Calculated properties

Substitutional Pb on the Bi site (site 2 of 3) in Bi3SbSe3Te3 (No. 8) (on 1 of 9 sublattice sites) was studied in HSE06+D3(BJ), where its theoretical max. energy gap near EF equals 0.539 eV and its theoretical HOMO-LUMO energy gap ΔEHL equals 0.000 eV.
Within HSE, a neutral Ba vacancy defect in BaRuCoO5 (No. 15) (32-atom supercell, referenced to the pure elements) (remark: doubtful: it includes the strain energy of another functional's geometry) is found to have a defect formation energy of 9.6 eV.
Within LDA, substitutional Mn on the Co site (next to 2 Co, 4 Cr and 6 Hf) in HfCrCo (No. 38) (on 1 of 12 sublattice sites) (remark: doubtful: it includes the strain energy of another functional's geometry) is found to have a substitution energy E_sub of 0.2 eV.
An atomically thin sheet of PtTa2S6 (No. 12) (1L) was studied in SCAN+rVV10, where its work function Φ equals 5.7 eV.
Within GGA-PBEsol, the (110) surface of Hf2ZrNi (P4/mmm) (6.7 Å film) is found to have a surface formation energy of 1.9 J/m².
the (0 1 0) Sr3In4Al2 surface (No. 12) (4.9-Å-thick slab) was studied in r2SCAN+D3(BJ)-ATM, where its mean density of states in a window of roughly ±0.2 eV centred on EF equals 0.510 states/eV per atom.
Li2SrSe2 (No. 164) was studied in GGA-PBEsol, where its theoretical lowest direct bandgap equals 3.109 eV.
Substitutional Ge on the Al site in Al2SiTe (No. 122) (on 1 of 16 sublattice sites) was studied in r²SCAN, where its cell parameter a equals 5.976 Å, its c-axis length equals 11.85 Å, its doped-site bond distance d_avg, averaged over the 4 nearest neighbours equals 2.629 Å and its relative change in volume per atom equals 0.060 %.